Calculated properties

1. O7 V2 Y2 (010) surface (space group P-1, No. 2), top layer O, then YO: r²SCAN+U surface energy 1.02 J/m2
2. CeCoIn5 (space group P4/mmm), (112) surface, ending in 2 In over CeCoIn: r²SCAN surface energy 0.86 J/m2
3. NaBS2 (sodium metathioborate) (space group R-3c, No. 167), (11-20) surface, top layer Na2S, then S: r²SCAN surface energy 0.27 J/m2
4. Sc3 Se4 (001) surface (space group C2/m, No. 12), top layer Se, then Sc: r²SCAN surface energy 0.45 J/m2
5. MgB4O7 (space group Cmcm), (210) surface, ending in O (out of B3O6) over BO, B2O3 (out of B3O6), Mg, BO3 (out of B3O6), BO, B3O5 (out of B3O6) and Mg: r²SCAN surface energy 0.84 J/m2
6. Mg1 O3 V1 (101) surface (space group Cmcm, No. 63), top layer Mg1 O3 V1, then Mg1 O3 V1: r²SCAN+U surface energy 0.89 J/m2
7. Ba1 Bi2 F8 (110) surface (space group C2/m, No. 12), top layer F, then BiF: r²SCAN surface energy 0.50 J/m2
8. N3 W1 Y1 (110) surface (space group C2/c, No. 15), top layer a half-occupied layer of N, then Y: r²SCAN surface energy 1.14 J/m2
9. Zr2Si (dizirconium silicide) (space group I4/mcm, No. 140), (101) surface, top layer Zr, then Si: r²SCAN surface energy 2.10 J/m2
10. Cl2 La3 Si3 (51-2) surface (space group C2/m, No. 12), top layer SiCl, then La2Si2Cl: r²SCAN+rVV10 surface energy 0.92 J/m2
11. alpha-cristobalite gallium phosphate (011) surface, top layer 2 O, then O: r²SCAN surface energy 0.92 J/m2
12. Heusler Au2HfIn (110) surface, top layer Au2HfIn, then Au2HfIn: r²SCAN surface energy 1.12 J/m2